HSE06 on r2SCAN geometries run on amorphous InGaZnO4 (cooled at 270 K/ps), O atom (bonded to 2 In and 1 Ga; 3.73 Å from the defect) at interstitial H (charge +1; as a hydroxyl; nearest metals In at 2.5 Å, Zn at 2.5 Å, Zn at 2.7 Å, Zn at 2.7 Å and In at 2.7 Å) (remark: such values missed their lab check; a learned potential made the glass) finished: quadrupole coupling C_Q of ¹⁷O = 6.22 MHz